First-principles data

trigonal Sn2YLaSb2O12 (P31m, trigonal) (biaxially strained by +2.25% in the (0001) plane, cell otherwise fixed) was studied in HSE06 hybrid DFT, where its theoretical electronic band gap equals 3.27 eV. tetragonal Fe2CrCSn (P4/mmm, tetragonal) was studied in rVV10 (remark: doubtful), where its E_form equals 0.09 eV/atom. monoclinic Cu5AgNi2 (C2/m, monoclinic) (biaxially strained by +2% in the (010) plane, cell otherwise fixed) was studied in DFT (PBEsol) (remark: doubtful: the average over energy may be far from the value at the Fermi level itself, and can even change the other way), where its DOS within ~0.2 eV of EF equals 0.570 states/eV per atom. Al2ZnO4 spinel ((111) biaxial strain, ε = +3.6%) was studied in GW (G0W0@r2SCAN), where its theoretical electronic band gap equals 6.00 eV.